Calculated properties

Within EAM (force field), the (110) surface plane of tetragonal Al in #139 (16.0 Å film) (remark: doubtful) is found to have a surface energy of 0.95 J/m2. Experimentally, Al (fcc, Fm-3m) has a mean surface energy of 1.14 J/m².
Within DFT (r2SCAN), a neutral N interstitial (N(i)) in hexagonal La2RhSi3 in #191 (24-atom cell) is found to have a largest shift of a host atom of 0.329 Å.
Al on the Si site (AlSi) (site 1 of 3) in trigonal GeSi5C5Sn in #143 (1 in 15) was studied in DFT-PBEsol, where its substitution energy equals 1.09 eV.
Within DFT (r2SCAN), In on the Ge site (InGe) in tetragonal TaNb2Ge2 in #127 (1 in 12) is found to have a substitution energy of 1.57 eV.
The (100) surface plane of orthorhombic BaCaCdPAs in #36 (8.7 Å film) was studied in DFT-PBEsol, where its ionization energy equals 3.77 eV.
Within rev-vdW-DF2, hexagonal TaW3S2Se6 in #187 is found to have a density of states within about 0.4 eV of the Fermi level of 0.181 states/eV per atom.
Sb on the Pb site (SbPb) (site 2 of 3) in trigonal Pb6STe5 in #164 (1 in 24) was studied in DFT-PBEsol, where its calculated widest gap near the Fermi level equals 0.420 eV and its calculated gap between filled and empty levels equals 0.000 eV.
A neutral O interstitial in In5AlN5As in P1 (24-atom cell, from the pure elements) was studied in mBEEF (remark: doubtful: it includes the strain energy of another functional's geometry), where its defect formation energy equals -0.77 eV.
Within rev-vdW-DF2, a neutral S vacancy (site 5 of 5) in Pt4S5Te3 in Pm (24-atom cell) is found to have a density of states within about 0.4 eV of the Fermi level of 0.305 states/eV per atom.
orthorhombic PbO in #19 was studied in DFT (r2SCAN), where its calculated band gap equals 2.30 eV. Measurements on PbO (phase not stated) find a band gap of 1.9 eV (298 K).
Bi on the Hf site (BiHf) in tetragonal ordered Hf0.2Ti0.8N in #139 (1 in 5) was studied in DFT (LDA), where its density of states within about 0.4 eV of the Fermi level equals 0.431 states/eV per atom.
Within DFT-PBEsol, a two-dimensional (2D) nanosheet of Ge2Si10H3 (with F for the outermost H) is found to have an ionization energy of 6.58 eV.
tetragonal Ni5Zn2As in #139 was studied in rMS-RPBEl (remark: doubtful: it includes the strain energy of another functional's geometry), where its energy of formation equals -0.20 eV/atom.
A neutral vacancy on the vanadium sublattice (v(V)) (site 5 of 5) in orthorhombic V12CuGe3 in #47 (32-atom cell) was studied in SOGGA11, where its density of states within about 0.4 eV of the Fermi level equals 1.232 states/eV per atom.
Zr substituting for Sc (14-fold site) in Sc5Ge3 in Fmmm (1 in 20) was studied in DFT (r2SCAN), where its density of states within about 0.4 eV of the Fermi level equals 0.947 states/eV per atom.
Within HSE12s, Nb substituting for Au in A15 Ta3Au in Pm-3n (1 in 8) is found to have a density of states within about 0.4 eV of the Fermi level of 0.864 states/eV per atom.
Within DFT-PBEsol, Te on the As site (TeAs) in monoclinic Cs2In2As2O in #12 (1 in 8) (remark: doubtful: the k-mesh, or the interpolation on it, may be too coarse) is found to have a substitution energy of -0.06 eV.
Ca on the Sn site (CaSn) in ilmenite CdSnO3 (1 in 8) was studied in r2SCAN+D3(BJ)-ATM, where its substitution energy equals 1.85 eV.
Within DFT-PBEsol, Ag on the Mg site (AgMg) in tetragonal MgIn2SnAs4 in #121 (1 in 5) is found to have a substitution energy of 1.78 eV.
The (110) surface plane of tetragonal ordered Nb2W0.5Mo2.5 in #123 (6.8 Å film) was studied in DFT-PBEsol, where its work function equals 4.69 eV.
Within AM05, Bi on the Lu site (BiLu) in fergusonite LuTaO4 in #15 (1 in 4) (remark: doubtful: it includes the strain energy of another functional's geometry) is found to have a substitution energy of 6.19 eV.
Within DFT-PBEsol, Ga on the Zr site (GaZr) in tetragonal BaZrO3 in #140 (1 in 6) is found to have a lattice constant a of 5.866 Å, a lattice constant c of 8.304 Å, a mean distance from the doped site to its 6 nearest neighbours of 2.032 Å and a change in volume per atom of -1.974 %.
Within MACE-MPA-0 (machine-learned potential), Ca on the Ba site (CaBa) in tetragonal Ba2SrHf2O7 in #139 (1 in 4) is found to have a substitution energy of 0.37 eV.
As on the O site (AsO) (site 3 of 4) in orthorhombic Ba4Ti3O10 in #42 (1 in 20) was studied in DFT-PBEsol, where its calculated widest gap near the Fermi level equals 0.378 eV and its calculated gap between filled and empty levels equals 0.000 eV.